Rb2U3TcO12 (R-3m) was studied in r²SCAN, where its mean Bader basin volume (Rb) equals 31.8 Å³, its mean Bader basin volume (U) equals 14.3 Å³, its mean Bader basin volume (Tc) equals 10.4 Å³ and its mean Bader basin volume (O) equals 16.7 Å³.

Within r²SCAN, Sc3ZrAl2 (P4/mmm, No. 123) is found to have a mean Bader basin volume (Sc) of 13.3 Å³, a mean Bader basin volume (Zr) of 30.5 Å³ and a mean Bader basin volume (Al) of 27.3 Å³.

Within r²SCAN, TiVPd (P4/nmm, No. 129) is found to have a mean Bader basin volume (Ti) of 10.6 Å³, a mean Bader basin volume (V) of 15.2 Å³ and a mean Bader basin volume (Pd) of 19.1 Å³.

Within r²SCAN, LaAu6 (C2/c, No. 15) is found to have a mean Bader basin volume (La) of 20.1 Å³ and a mean Bader basin volume (Au) of 20.1 Å³.

Within r²SCAN+U+rVV10, Co2RhCl8 (C2/m, No. 12) is found to have a mean Bader basin volume (Co) of 10.4 Å³, a mean Bader basin volume (Rh) of 12.6 Å³ and a mean Bader basin volume (Cl) of 25.6 Å³.

Within r²SCAN, Ta4SiSb2 (I4/mcm) is found to have a mean Bader basin volume (Ta) of 16.1 Å³, a mean Bader basin volume (Si) of 14.7 Å³ and a mean Bader basin volume (Sb) of 26.6 Å³.

Within r²SCAN+rVV10, C44H28 (P-1, No. 2) is found to have a mean Bader basin volume (C) of 10.8 Å³ and a mean Bader basin volume (H) of 6.7 Å³.

V2PtC (R-3m) was studied in r²SCAN, where its mean Bader basin volume (V) equals 8.6 Å³, its mean Bader basin volume (Pt) equals 19.6 Å³ and its mean Bader basin volume (C) equals 10.1 Å³.